Computed values

Mg3HfZr2Ir3Al3 [Imm2] | vdW-DF3-opt1 | atomic volume: 16 A^3/atom